r²SCAN gives TiAgB (space group R-3m) a reflectivity at 450 nm of 38 %, a reflectivity at 550 nm of 53 %, a reflectivity at 633 nm of 61 % and a reflectivity at 650 nm of 64 %.